DFT results

orthorhombic PdAgCuO<sub>4</sub> (Imma) was studied in MACE-MPA-0 (machine-learned potential), where its compression modulus equals 91 GPa.

Within TM, tetragonal ordered CdS<sub>0.8</sub>Se<sub>0.2</sub> (I4/m) ([001] axis strained by +2%, remaining dimensions unchanged) is found to have a calculated min. direct gap of 0.674 eV.